DFT results

| formula | symmetry | system | functional | remark | surface energy σ [J/m²] |
|---|---|---|---|---|---|
| orthorhombic Ag₄Na₃Sb₄ | Immm | (001)-oriented surface | r2SCAN+rVV10 | - | 0.60 |
| tetragonal NNbZr | P4/nmm | (001)-oriented surface | PBEsol | - | 1.89 |
| hexagonal CdGdSn | P6̄2m | (213̄1)-oriented surface | r2SCAN | - | 0.80 |
| orthorhombic BNbTa | Cmcm | (111)-oriented surface | r2SCAN+rVV10 | - | 3.13 |
| tetragonal InNaTe₂ | I4/mcm | (110)-oriented surface | r2SCAN+rVV10 | - | 0.26 |
| FeGe | C2/m | (201) surface | r2SCAN | - | 1.33 |
| V4MoMn | P4/mmm | (203) surface | r2SCAN | - | 2.70 |
| triclinic BrF₃RbSb | P1̄ | (010)-oriented surface | r2SCAN+rVV10 | - | 0.24 |
| monoclinic Ge₂SSe | P2₁/m | (001)-oriented surface | r2SCAN | - | 0.08 |
| Mg6NiO8 | Fm-3m | (311) surface, no spin | r2SCAN+U | may be polar | 2.23 |
| SrCaPrSbO6 | P-1 | (100) surface | r2SCAN | - | 1.19 |
| KLi3PbO4 | P-1 | (120) surface | r2SCAN | - | 0.63 |
| YPd2Ge | Pnma | (201) surface | r2SCAN | - | 1.31 |
| monoclinic Al₇N₈Sc | Cm | (010)-oriented surface | r2SCAN | - | 3.23 |
| tetragonal AsHf₄Ni | I422 | (112)-oriented surface, without spin polarization | r2SCAN | - | 1.97 |
| VFe14Al | Cmmm | (100) surface | r2SCAN | - | 2.45 |